crystal & space group & theory & remark & energy relative to the NiAs type structure [meV/atom] \\
\hline
zinc-blende chromium monoselenide & - & PET-OMat-S (machine-learned potential) & - & 110.7 \\
cubic scandium monotelluride & Fm-3m, #225 & DFT (PBE) & doubtful: it includes the strain energy of another functional's geometry & 71.56 \\